PBEsol+U gives the iron fluoride FeF<sub>2</sub> (No. 136) (remark: not the ground state) a magnetic moment of 1.33 μB per atom. When FeF2 (amorphous) is measured, the saturation moment per atom is 1.3 μB (film, approximate; saturated at high field, below 21 K, magnetization). r²SCAN gives the barium manganese vanadium oxide BaMn<sub>3</sub>V<sub>4</sub>O<sub>12</sub> (No. 1) a magnetic moment of 0.95 μB per atom. BLYP gives NiAs-type CrTe (-1% (0001) biaxial strain) a magnetic moment of 1.99 μB per atom. When unstrained CrTe (P63/mmc) is measured, the saturation moment per atom is 1.2 μB (extrapolated to 0 K). TPSS predicts that the lithium manganese fluoride Li<sub>2</sub>MnF<sub>5</sub> (No. 15) (+2% [010] uniaxial strain, lateral dimensions fixed) (remark: not the ground state) has a magnetic moment of 0.50 μB per atom.